We ran r2SCAN on the (01-18) surface of NaNbO3 (R-3c) and found that its surface energy is 0.99 J/m^2.
We ran r²SCAN+rVV10 on a La<sub>4</sub>SnBi<sub>2</sub>(112) slab (I-42d, #122) and found that its surface energy is 0.97 J/m^2.
When a Sc<sub>3</sub>CuGa<sub>2</sub>(12-34) slab (P-3m1, #164) is calculated with r2SCAN (remark: perhaps lowered by a distortion), the surface energy is 1.47 J/m^2.
We ran r2SCAN on a Co<sub>4</sub>GaGe<sub>3</sub>(11-23) slab (R3, #146) and found that its surface energy is 1.59 J/m^2.
We ran r²SCAN+rVV10 on a Ga<sub>3</sub>AlSb<sub>4</sub>(210) slab (P-43m, #215) and found that its surface energy is 0.86 J/m^2.
When the (211) surface of Fe3Rh (P4/mmm) is calculated with r2SCAN, the surface energy is 2.58 J/m^2.
When a spinel CdAl<sub>2</sub>O<sub>4</sub>(311) slab is calculated with r2SCAN, the surface energy is 1.37 J/m^2.
When a Cu<sub>2</sub>MgIn<sub>2</sub>S<sub>5</sub>(71-2) slab (Cm, #8) is calculated with r²SCAN+rVV10, the surface energy is 0.70 J/m^2.
When a Zr<sub>4</sub>Cu<sub>2</sub>In<sub>5</sub>(001) slab (I4/mmm, #139) is calculated with r2SCAN, the surface energy is 0.62 J/m^2.
When a ZnAlON(010) slab (Pca2<sub>1</sub>, #29) is calculated with r²SCAN+rVV10, the surface energy is 1.33 J/m^2.
We ran r2SCAN on a Mg<sub>2</sub>InSbN<sub>4</sub>(010) slab (Pmn2<sub>1</sub>, #31) and found that its surface energy is 1.21 J/m^2.
When a RbGaI<sub>3</sub>(010) slab (P2<sub>1</sub>/c, #14) is calculated with r2SCAN, the surface energy is 0.09 J/m^2.
We ran r²SCAN+rVV10 on the (11-1) surface of Mg2Ge2As3P (C2) and found that its surface energy is 0.82 J/m^2.
When a SmCrS<sub>3</sub>(001) slab (Pnma, #62) is calculated with r²SCAN+rVV10, the surface energy is 0.98 J/m^2.
When a LaIrCu(001) slab (Imma, #74) is calculated with r2SCAN, the surface energy is 1.14 J/m^2.
We ran r2SCAN on a Hf<sub>4</sub>ZnN<sub>2</sub>(131) slab (Cmcm, #63) and found that its surface energy is 2.14 J/m^2.
We ran r²SCAN+rVV10 on a MgIn<sub>2</sub>Ge<sub>2</sub>(001) slab (P4/mbm, #127) and found that its surface energy is 0.58 J/m^2.
When the (10-14) surface of As2SeS2 (R-3m) is calculated with r²SCAN+rVV10 (remark: perhaps lowered by a distortion), the surface energy is 0.23 J/m^2.
We ran r2SCAN on the (010) surface of LiMgIn (Cmcm) and found that its surface energy is 0.54 J/m^2.
When a NbMoC(111) slab (Fdd2, #43) is calculated with r2SCAN, the surface energy is 2.85 J/m^2.
We ran r2SCAN on an In<sub>4</sub>GeSb<sub>2</sub>Te(102) slab (I-42m, #121) and found that its surface energy is 0.46 J/m^2.
When the (132) surface of Ga5P3Se3 (Pmm2) is calculated with r²SCAN+rVV10, the surface energy is 0.84 J/m^2.
When a Nb<sub>3</sub>P(210) slab (Pm-3n, #223) is calculated with r2SCAN, the surface energy is 1.96 J/m^2.
We ran r2SCAN on a Gd<sub>3</sub>GaO(100) slab (Pnma, #62) and found that its surface energy is 1.02 J/m^2.